First-principles data

GGA-PBEsol predicts that the band of the antisymmetric deformation of CH3 bonded to N (mixed with the antisymmetric deformation of CH3 bonded to Si; the 2nd highest in wavenumber of 3 such; 2 modes per cell) at the reacting site after the step SiMe3(NMe2) → SiMe3* + NMe2* on p(2×2)-O on Ru(0001) at a quarter monolayer in hcp hollows (in-plane cell area of 1.0 nm²) (remark: such values missed their lab check in r2SCAN+rVV10; the product may have lower forms) has a harmonic wavenumber (intensity-weighted mean) of 1399 cm-1.

rev-vdW-DF2 on r2SCAN+rVV10 geometries predicts that single Pb atom on free-standing monolayer 1H-MoTe2 with a single Mo vacancy (remark: not checked against measurements; leaving the opening costs more) has a barrier to pass through the sheet from its deepest site of 1.60 eV.

r2SCAN-D4/SMD//B3LYP-D4 predicts that the aqueous cleavage of the Si-Br bond of Si(SiH3)3-Br (a cluster model of silicon after a halogen's etch) by OH⁻ (4 further explicit waters, etchant at 1 mol/L, direct path with no adduct) (remark: this method missed its lab check; rough, as its top isn't a saddle) has a Gibbs energy barrier at 25 °C (largest rise from the reactants or any minimum reached first) of 32.2 kJ/mol and a log10 of the Eyring rate per bond in s⁻¹ (25 °C, 1 mol/L of etchant) of 7.2.

r2SCAN molecular dynamics predicts that the recoil ejection of S from the surface of rearranged form of bare monoclinic HfO2(001), then modified (O replaced by S: 2.8 per nm²) (kick along the outward normal to the S atom, which has 2 S-Hf bonds to the surface and is outermost, 1.06 nm² cell at 0 K) (remark: not checked against measurements) has an outward kinetic energy left to the S once it has escaped (estimated after a recoil of 8.662 eV) of 0.30 eV and an outward kinetic energy left to the S once it has escaped (estimated after a recoil of 11.37 eV) of 3.14 eV.